DFT results

formula; space group; system; functional; remark; result
CrWCN; P3m1, trigonal; S_N, substituted fraction x = 1/9; DFT (PBEsol); -; density of states within about 0.4 eV of the Fermi level 0.516 states/eV per atom
In5N2As2Sb; Cm; neutral As vacancy (site 2 of 2), 30-atom cell; DFT (PBEsol); -; "mean outward shift of the defect site's first shell of neighbours -0.422 Å; largest shift of a host atom 0.826 Å"
Au8Cu; I4/mmm, tetragonal; -; MACE-MPA-0 (machine-learned potential); -; lowest optical phonon at the zone centre (negative if imaginary) 52.70 cm⁻¹
CoCu; P3m1; Fe substituting for Co (site 4 of 4), 6.25% Fe; hybrid DFT (HSE06); doubtful: the run may have ended in a false, metastable or unconverged electronic or spin state; "density of states within about 0.4 eV of the Fermi level 0.274 states/eV per atom; spin polarisation near the Fermi level -14.17 %; net spin moment of the cell 30.16 μB; largest spin moment on one atom 3.276 μB"